Computed values

Sr2Au6Ge3 in P-62m
functional: DFT (r2SCAN)
density: 10.90 g/cm3
energy above the convex hull of competing phases: 22 meV per atom
cohesive energy of the solid: 3.72 eV/atom
density of states at the Fermi level: 0.42 per eV per atom

MnSb2O6 in P-31m
functional: DFT (r2SCAN)
density: 5.99 g/cm3
energy above the convex hull of competing phases: 42 meV per atom
cohesive energy of the solid: 4.47 eV/atom

Sm3AuO6 in P-1
functional: DFT (r2SCAN)
density: 8.52 g/cm3
energy above the convex hull of competing phases: -10 meV per atom

HoBi(AsO4)2 in I-4m2
functional: hybrid DFT (HSE06)
density: 6.65 g/cm3
energy above the convex hull of competing phases: 15 meV per atom

Ca3Al2O6 in P1
functional: DFT (r2SCAN)
density: 2.73 g/cm3
energy above the convex hull of competing phases: 122 meV per atom
cohesive energy of the solid: 5.94 eV/atom
experiment: Ca3Al2O6 (Pa-3): density 3.04 g/cm³ (293 K)

gamma-brass (Cu5Zn8)
functional: DFT (r2SCAN)
density: 8.36 g/cm3
energy above the convex hull of competing phases: -14 meV per atom
cohesive energy of the solid: 2.52 eV/atom
density of states at the Fermi level: 0.15 per eV per atom

CsCu4Se3 in P4/mmm
functional: DFT (r2SCAN)
density: 6.14 g/cm3
energy above the convex hull of competing phases: 20 meV per atom
cohesive energy of the solid: 3.44 eV/atom
density of states at the Fermi level: 0.46 per eV per atom

Fe13Co3 in P4/mmm
functional: DFT (r2SCAN)
density: 8.16 g/cm3
energy above the convex hull of competing phases: 6 meV per atom
cohesive energy of the solid: 4.77 eV/atom
density of states at the Fermi level: 0.45 per eV per atom

Y3AlO in Pm-3m
functional: DFT (r2SCAN)
density: 4.89 g/cm3
energy above the convex hull of competing phases: 12 meV per atom
cohesive energy of the solid: 5.24 eV/atom
density of states at the Fermi level: 0.57 per eV per atom

Hf6In2N in Fm-3m
functional: DFT (r2SCAN)
density: 12.49 g/cm3
energy above the convex hull of competing phases: 72 meV per atom
cohesive energy of the solid: 5.91 eV/atom
density of states at the Fermi level: 0.84 per eV per atom

Mg2PbGeP4 in I-4
functional: DFT (r2SCAN)
density: 3.89 g/cm3
energy above the convex hull of competing phases: 102 meV per atom
cohesive energy of the solid: 3.27 eV/atom

Y2Ir9B6 in P6/mmm
functional: DFT (r2SCAN)
density: 13.98 g/cm3
energy above the convex hull of competing phases: -45 meV per atom
cohesive energy of the solid: 7.10 eV/atom
density of states at the Fermi level: 0.21 per eV per atom